DFT results

ωB97X-D3(BJ) run on gas-phase proton-transfer ligand exchange between SiI2(CH3)(N(CH3)2) and HI forming SiI3N(CH3)2 + CH4 finished: Si-C distance (reacting bond in the first reactant) = 1.85 Å, Si-C Mayer bond order (reacting bond in the first reactant) = 1.20, Hirshfeld charge on the Si in the first reactant = 0.32 e, H-I distance (reacting bond in the second reactant) = 1.61 Å, H-I Mayer bond order (reacting bond in the second reactant) = 0.99
ωB97X-D3(BJ) run on reaction of Si(CH3)2(OCH3)2 with CH3OH to form Si(CH3)(OCH3)3 and CH4 in the gas phase finished: Si-C distance (reacting bond in the first reactant) = 1.86 Å, Si-C Mayer bond order (reacting bond in the first reactant) = 1.15, Hirshfeld charge on the Si in the first reactant = 0.47 e, H-O distance (reacting bond in the second reactant) = 0.96 Å, H-O Mayer bond order (reacting bond in the second reactant) = 0.98
B3LYP-D4/C-PCM run on first transition state of H3PO4-mediated Si-C bond cleavage in water for Si(OH)F2-CH3, a cluster representing low-k organosilicate glass (OSG), 3 further explicit waters, etchant at 1 mol/L, associative path; at this point: Si-O forms finished: Si-C distance (bond to the leaving group) = 1.838 Å, magnitude of the imaginary frequency = 139 cm-1, Si-O distance (forming bond) = 2.294 Å, angle between the forming bond and the bond to the leaving group = 82 degrees
B3LYP-D4/C-PCM run on first intermediate in the aqueous cleavage of the Si-C bond of SiF3-CH2NH2 (a cluster model of a low-k film, as made or after a plasma) by F⁻, 3 further explicit waters, etchant at 1 mol/L, associative path; at this point: adduct finished: Si-C distance (bond to the leaving group) = 1.895 Å, Si-O distance (new bond) = 1.676 Å, angle between the new bond and the bond to the leaving group = 123 degrees
B3LYP-D4/C-PCM run on second transition state in the aqueous cleavage of the Si-C bond of Si(OH)F2-CH3 (a cluster model of a low-k organosilicate) by water (helped by ethylenediamine), 3 further explicit waters, etchant at 1 mol/L, associative path; at this point: Si-C breaks and H transfer finished: Si-C distance (bond to the leaving group) = 2.114 Å, magnitude of the imaginary frequency = 896 cm-1
ωB97X-D3(BJ) run on transition state of the gas-phase reaction Hf(MeCp)2(CH3)2 + cyclo[NHSiH2NHSiH2] → Hf(NHSiH2NHSiH2(cyclo[C(CH3)CHCHCHCH]))(MeCp)(CH3)2, singlet path; second reactant: a molecular model of a silazane ring of two Si; surface modeled: silicon nitride finished: Si-C distance (forming bond) = 2.06 Å, Si-C Mayer bond order (forming bond) = 0.64
ωB97X-D3(BJ) run on product complex of the gas-phase reaction CoCp2 + Si(NH2)4 → Co(NH2)Cp + Si(NH2)3(cyclo[CHCHCHCHCH]), doublet; second reactant: a molecular model of an amino group; surface modeled: silicon nitride finished: Si-C distance (bond that the reaction forms) = 2.02 Å, Si-C Mayer bond order (bond that the reaction forms) = 0.80
B3LYP-D4/C-PCM run on intermediate in the aqueous oxidation of the Si-C bond of Si(OSiH3)2(OH)-CH3 (a cluster model of a low-k organosilicate) by peracetic acid, 3 further explicit waters, etchant at 1 mol/L, multistep oxidation; at this point: adduct finished: Si-C distance (bond to the leaving group) = 1.856 Å
ωB97X-D3(BJ) run on the gas-phase ligand exchange SiBr4 + Al(C2H5)3 → SiBr3CH2CH3 + Al(C2H5)2Br finished: Si-C distance (new bond in the first product) = 1.85 Å, Si-C Mayer bond order (new bond in the first product) = 1.14, Hirshfeld charge on the Si in the first product = 0.30 e, Al-Br distance (new bond in the second product) = 2.27 Å, Al-Br Mayer bond order (new bond in the second product) = 1.12, Hirshfeld charge on the Al in the second product = 0.54 e
ωB97X-D3(BJ) run on transition state for gas-phase ligand exchange between Co(CH2CHCH2)(CO)3 and SiH2I2 to give CoI(CO)3 and SiH2ICH2CHCH2, reaction path with 2S+1 = 1 finished: Si-C distance (forming bond) = 1.90 Å, Si-C Mayer bond order (forming bond) = 1.00
ωB97X-D3(BJ) run on initial complex of In(CH3)3 with SiCl(CH3)3 on the gas-phase ligand-exchange pathway to In(CH3)2Cl + Si(CH3)4, singlet spin state finished: Si-C distance (bond that the reaction forms) = 4.08 Å, Si-C Mayer bond order (bond that the reaction forms) = 0.00
B3LYP-D4/C-PCM run on first transition state in the aqueous cleavage of the Si-C bond of SiH-CH2 at a corner of the cage Si4(CH2)6, whose other corners bear H (a cluster model of SiC) by acid hydrolysis with H3O⁺, 3 further explicit waters, etchant at 1 mol/L, dissociative path; at this point: 3 H transfers finished: Si-C distance (bond to the leaving group) = 1.974 Å, magnitude of the imaginary frequency = 311 cm-1
ωB97X-D3(BJ) run on transition state of the gas-phase ligand exchange Pt(MeCp)(CH3)3 + SiCl4 → Pt(MeCp)(CH3)2Cl + SiCl3CH3, reaction path with 2S+1 = 1 finished: Si-C distance (forming bond) = 1.88 Å, Si-C Mayer bond order (forming bond) = 1.06